Calculated properties

| Compound | Space group | Case | Theory | Remark | Result |
|---|---|---|---|---|---|
| InGaZnO$_{4}$ | #10 | Li–Li complex (Li$_{\mathrm{Zn}}$–Li$_{\mathrm{Zn}}$), no cation disorder, lowest-energy defect geometry at each charge | r2SCAN | the supercell may bias an open shell's anisotropy; not checked against measurements | lowest eigenvalue of the elastic dipole tensor in charge state -1, with the Fermi level at the VBM (positive for lattice expansion) -7.3 eV; intermediate principal value of the elastic dipole tensor (positive = expansive) for charge state -1, Fermi level at the VBM -3.7 eV; largest elastic dipole eigenvalue at charge -1, Fermi energy at the valence-band maximum (positive if the lattice expands) -2.9 eV |
| α-quartz SiO$_{2}$ | #154 | As–H complex (As$_{\mathrm{Si}}$–H$_{\mathrm{i}}$), ground-state structure at each charge state q | r2SCAN | the pair may not be bound; not checked against measurements | lowest eigenvalue of the elastic dipole tensor in charge state -2, with the Fermi level at the VBM (positive for lattice expansion) -5.8 eV; intermediate principal value of the elastic dipole tensor (positive = expansive) for charge state -2, Fermi level at the VBM 9.6 eV; largest elastic dipole eigenvalue at charge -2, Fermi energy at the valence-band maximum (positive if the lattice expands) 17.3 eV |
| wurtzite AlN | P63mc | Hg on Al's site, in its lowest form at each charge | HSE06 | not checked against measurements | algebraically smallest eigenvalue of P$_{ij}$, the elastic dipole tensor, in the 0 charge state (positive if the crystal expands) 12.0 eV; intermediate eigenvalue of the elastic dipole tensor in charge state 0 (positive for lattice expansion) 16.1 eV; largest eigenvalue of the defect force-dipole tensor at charge 0 (positive when the defect expands the lattice) 16.1 eV |
| Al | - | Ta-vacancy complex (Ta$_{\mathrm{Al}}$–Vac$_{\mathrm{Al}}$), at the lowest point of the migration energy curve | RPBE | the same calculation in PBEsol missed its lab check | lowest principal value of the force dipole tensor (positive when it dilates the crystal) -3.7 eV; P$_{2}$, elastic dipole tensor eigenvalue with P$_{1}$ ≤ P$_{2}$ ≤ P$_{3}$ (positive for expansion) -2.4 eV; elastic dipole tensor, max. principal value (> 0 for expansion) -2.4 eV |
| TiN | - | Pd replacing Ti (Pd$_{\mathrm{Ti}}$) | RPBE | not checked against measurements | lowest principal value of the force dipole tensor (positive when it dilates the crystal) 8.2 eV; P$_{2}$, elastic dipole tensor eigenvalue with P$_{1}$ ≤ P$_{2}$ ≤ P$_{3}$ (positive for expansion) 8.2 eV; elastic dipole tensor, max. principal value (> 0 for expansion) 11.2 eV |
| m-ZrO$_{2}$ | - | C–N complex (C$_{\mathrm{O}}$–N$_{\mathrm{O}}$), ground-state structure at each charge state q | r2SCAN | not checked against measurements | lowest eigenvalue of the elastic dipole tensor in charge state +3, with the Fermi level at the VBM (positive for lattice expansion) 0.2 eV; intermediate principal value of the elastic dipole tensor (positive = expansive) for charge state +3, Fermi level at the VBM 5.8 eV; largest elastic dipole eigenvalue at charge +3, Fermi energy at the valence-band maximum (positive if the lattice expands) 11.9 eV |
| Si | - | B–Si complex (B$_{\mathrm{Si}}$–Si$_{\mathrm{i}}$), ground-state structure at each charge state q | DD-r2SCAN | - | lowest eigenvalue of the elastic dipole tensor in charge state +1, with the Fermi level at the VBM (positive for lattice expansion) -3.9 eV; intermediate principal value of the elastic dipole tensor (positive = expansive) for charge state +1, Fermi level at the VBM -1.2 eV; largest elastic dipole eigenvalue at charge +1, Fermi energy at the valence-band maximum (positive if the lattice expands) -1.2 eV |
| beta-Ga$_{2}$O$_{3}$ | #12 | Mg replacing Ga (Mg$_{\mathrm{Ga}}$), ground-state structure at each charge state q | HSEsol | the supercell may bias an open shell's anisotropy; not checked against measurements | lowest eigenvalue of the elastic dipole tensor in charge state +1, with the Fermi level at the VBM (positive for lattice expansion) 1.7 eV; intermediate principal value of the elastic dipole tensor (positive = expansive) for charge state +1, Fermi level at the VBM 7.4 eV; largest elastic dipole eigenvalue at charge +1, Fermi energy at the valence-band maximum (positive if the lattice expands) 8.9 eV |
| rutile SnO2 | P42/mnm | vacancy of O next to a vacancy of Sn, in its lowest form at each charge | DD-r2SCAN | not checked against measurements | lowest eigenvalue of the elastic dipole tensor in charge state -2, with the Fermi level at the VBM (positive for lattice expansion) 3.2 eV; intermediate principal value of the elastic dipole tensor (positive = expansive) for charge state -2, Fermi level at the VBM 5.3 eV; largest elastic dipole eigenvalue at charge -2, Fermi energy at the valence-band maximum (positive if the lattice expands) 16.7 eV |
| ZnO | - | vacancy–H complex (Vac$_{\mathrm{Zn}}$–H$_{\mathrm{i}}$), ground-state structure at each charge state q | DD-r2SCAN | not checked against measurements | algebraically smallest eigenvalue of P$_{ij}$, the elastic dipole tensor, in the 0 charge state (positive if the crystal expands) 0.6 eV; intermediate eigenvalue of the elastic dipole tensor in charge state 0 (positive for lattice expansion) 1.8 eV; largest eigenvalue of the defect force-dipole tensor at charge 0 (positive when the defect expands the lattice) 2.6 eV |
| GaN | - | Cr replacing Ga (Cr$_{\mathrm{Ga}}$), ground-state structure at each charge state q | r2SCAN | not checked against measurements | lowest eigenvalue of the elastic dipole tensor in charge state +1, with the Fermi level at the VBM (positive for lattice expansion) -2.8 eV; intermediate principal value of the elastic dipole tensor (positive = expansive) for charge state +1, Fermi level at the VBM 0.9 eV; largest elastic dipole eigenvalue at charge +1, Fermi energy at the valence-band maximum (positive if the lattice expands) 0.9 eV |
| L12 Al$_{3}$Sc | #221 | Nb replacing Al (Nb$_{\mathrm{Al}}$) | r2SCAN | not checked against measurements | lowest principal value of the force dipole tensor (positive when it dilates the crystal) 2.6 eV; P$_{2}$, elastic dipole tensor eigenvalue with P$_{1}$ ≤ P$_{2}$ ≤ P$_{3}$ (positive for expansion) 2.6 eV; elastic dipole tensor, max. principal value (> 0 for expansion) 8.1 eV |
| theta-CuAl2 | I4/mcm | Nb on Cu's site | r2SCAN | not checked against measurements | lowest principal value of the force dipole tensor (positive when it dilates the crystal) 10.0 eV; P$_{2}$, elastic dipole tensor eigenvalue with P$_{1}$ ≤ P$_{2}$ ≤ P$_{3}$ (positive for expansion) 10.0 eV; elastic dipole tensor, max. principal value (> 0 for expansion) 11.7 eV |
| HfO$_{2}$ | #29 | Mg–vacancy complex (Mg$_{\mathrm{Hf}}$–Vac$_{\mathrm{O}}$), ground-state structure at each charge state q | r2SCAN | not checked against measurements | lowest eigenvalue of the elastic dipole tensor in charge state -2, with the Fermi level at the VBM (positive for lattice expansion) -5.0 eV; intermediate principal value of the elastic dipole tensor (positive = expansive) for charge state -2, Fermi level at the VBM -2.2 eV; largest elastic dipole eigenvalue at charge -2, Fermi energy at the valence-band maximum (positive if the lattice expands) 4.1 eV |
| β-Si3N4 | P63/m | C on N's site next to interstitial H, in its lowest form at each charge | r2SCAN | the pair may not be bound; not checked against measurements | lowest eigenvalue of the elastic dipole tensor in charge state -2, with the Fermi level at the VBM (positive for lattice expansion) 7.4 eV; intermediate principal value of the elastic dipole tensor (positive = expansive) for charge state -2, Fermi level at the VBM 11.0 eV; largest elastic dipole eigenvalue at charge -2, Fermi energy at the valence-band maximum (positive if the lattice expands) 20.0 eV |
| wurtzite BeO | - | Be vacancy defect (Vac$_{\mathrm{Be}}$), ground-state structure at each charge state q | HSE06 | not checked against measurements | algebraically smallest eigenvalue of P$_{ij}$, the elastic dipole tensor, in the 0 charge state (positive if the crystal expands) 2.0 eV; intermediate eigenvalue of the elastic dipole tensor in charge state 0 (positive for lattice expansion) 2.9 eV; largest eigenvalue of the defect force-dipole tensor at charge 0 (positive when the defect expands the lattice) 6.9 eV |